Calculated properties

We ran rev-vdW-DF2 on the C/Mo(100) penetration TS (C at 1.3 at./nm², between its strongest binding sites on the surface and within 2.15 Å below it) and found that its frequency ν of the softer of the two C vibrations perpendicular to the diffusion path, host held fixed is 407 cm-1 and its larger of the two carbon normal-mode frequencies transverse to the reaction path with the host immobilized is 792 cm-1.
We ran rev-vdW-DF2 on the C/W(100) penetration TS (C areal density 1.2 × 10¹⁴ cm⁻², lowest-energy subsurface site no deeper than 2.15 Å ↔ lowest-energy site at 2.15–4.3 Å depth) and found that its frequency ν of the softer of the two C vibrations perpendicular to the diffusion path, host held fixed is 692 cm-1 and its larger of the two carbon normal-mode frequencies transverse to the reaction path with the host immobilized is 749 cm-1.
We ran rev-vdW-DF2 on interstitial carbon beneath the stepped Rh(211) surface (most stable subsurface site within 2.15 Å of the surface, 1.4 C per nm²) and found that its C vibrational frequency (lowest of three modes, frozen lattice) is 498 cm-1, its median of the three carbon vibration frequencies in the rigid-lattice approximation is 540 cm-1 and its highest of the three vibrational frequencies of C (host atoms fixed) is 550 cm-1.
We ran r2SCAN on an additional C atom in a-WN (single cell, most stable site, W neighbors at 2.04, 2.11, 2.17, 2.23, 2.25, 2.31 Å) (remark: a most stable site has a host atom moved to another place, and a lower one may have been missed; a learned potential made the glass) and found that its C vibrational frequency (frozen host, lowest of three modes) is 426 cm-1, its C local vibrational mode (LVM) frequency (middle of three, fixed host) is 573 cm-1 and its highest of the three C vibrational frequencies with host atoms fixed is 769 cm-1.